Computed values

DFT (r2SCAN) run on CsHf2O3N (space group Imm2) finished: energy of formation = -2.85 eV/atom
DFT (r2SCAN) run on Tl3Hf4Zr2N4 (space group P63/mmc) finished: energy of formation = -1.14 eV/atom
DFT (r2SCAN) run on CsKBa5Nb8O26 (space group Imm2) finished: energy of formation = -3.05 eV/atom
r²SCAN+U run on Zn4Fe2O7 (space group C2/m) finished: energy of formation = -1.54 eV/atom